First-principles data

When the (0 1 -1) surface plane of O₆Ta₂Ti (space group P-1, no. 2) is calculated with r2SCAN, the γ_surf is 1.39 J/m².

When the (2 1 1) surface plane of Al₁₆Hf₆Ni₇ (space group Fm-3m, no. 225) (spin-restricted) is calculated with r2SCAN, the γ_surf is 2.08 J/m².

We ran PBEsol on the (1 0 3) surface plane of ThCr2Si2-type Ir₂Si₂Y and found that its γ_surf is 1.99 J/m².

When the (3 1 0) surface plane of MgPr₂Si₂ (space group P4/mbm, no. 127) is calculated with r2SCAN, the γ_surf is 1.24 J/m².

When the (3 1 1) surface plane of Ba₁₂Ga₃O₄ (space group Im-3, no. 204) is calculated with r²SCAN+rVV10, the γ_surf is 0.59 J/m².

When the (211) surface of MgIn2S4 (space group P4122) is calculated with r2SCAN, the γ_surf is 0.57 J/m².

When the (1 0 -1) surface plane of Mg₆S₅Se (space group C2/m, no. 12) is calculated with r2SCAN, the γ_surf is 0.47 J/m².

When the (1 3 -3) surface plane of Cd₂MgSe₃ (space group Cc, no. 9) is calculated with r²SCAN+rVV10, the γ_surf is 0.53 J/m².